Computed values

* tetragonal Cu₄ScP₂ in P4₂/mnm, no. 136: MGGAC density of states N(E) averaged over approximately EF ± 0.4 eV 0.261 states/eV per atom
* orthorhombic Sn₃GaNb₂ in Fdd2, no. 43: PET-MAD-S 1.6 (machine-learned potential) formation energy from the elements -0.08 eV/atom
* tetragonal WZnCa₂O₆ in I4/m, no. 87, on the lattice of Sr2ZnWO6: GGA-PBEsol (remark: doubtful) directionally averaged hole effective mass (harmonic mean) 6.503 m₀
* tetragonal Ca₂Sr₂Sb₂Se in I4/mmm, no. 139: GGA-PBEsol V/N 33.6 A^3/atom
* tetragonal ordered Fe₃Ga₀.₅In₀.₅ in P4/mmm, no. 123: SevenNet-0 (machine-learned potential) Hill-averaged shear modulus GH 56.56 GPa, Young's modulus (Voigt–Reuss–Hill average) 153.2 GPa, elastic stiffness constant C11 218.9 GPa, elastic stiffness constant C12 149.9 GPa, elastic stiffness constant C13 154.9 GPa, elastic stiffness constant C33 222.1 GPa
* monoclinic CuSr₂N₂O₈ in C2/m, no. 12: GGA-PBEsol largest local magnetic moment (spin contribution) 0.044 μ_B
* Ni2SnSb in P-6m2: LAK density of states N(E) averaged over approximately EF ± 0.2 eV 0.508 states/eV per atom, avg. Fermi velocity vF 6.436 10⁵ m/s
* tetragonal Cd₂Pb₃S₅ in I4/mmm, no. 139, -1.5% biaxial strain in the (100) plane: PET-OMat-S (machine-learned potential) V/N 24.4 A^3/atom